Simulation summary

At the r2SCAN+rVV10//rev-vdW-DF2 level, BOC(CF3)(CHC(CF3)(O))* → hfac* + B* on the Rh(211) surface (hfac: hexafluoroacetylacetonate) (remark: the same calculation in rev-vdW-DF2 missed its lab check; the barrier may be too low, as DFT didn't follow the whole path; the slab's lower magnetic state isn't used) shows a transition-state energy relative to the adsorbed reactant of 1.53 eV.